low-density amorphous InGaZnO4 (5.53 g/cm³), Zn atom (neighbours O at 1.85, 1.85 and 2.11 Å; H at 1.82 Å; nearest metal Zn at 2.92 Å; 1.82 Å from the defect) at interstitial H (charge 0; as H on metal; nearest metals Zn at 1.8 Å, Zn at 1.8 Å, Zn at 2.8 Å, Ga at 3.1 Å and Ga at 3.1 Å)
functional: HSE06 on r2SCAN geometries
remark: a learned potential made the glass; the structure isn't a minimum in HSE06; the isotropic part lacks core polarization; this form is never the stable one in HSE06
⁶⁷Zn isotropic hyperfine parameter A_iso: -30.7 MHz
principal value of A(⁶⁷Zn) with the smallest magnitude: -13.9 MHz
principal value of A(⁶⁷Zn) with the second-largest magnitude: -33.8 MHz
principal value of A(⁶⁷Zn) with the largest magnitude: -44.5 MHz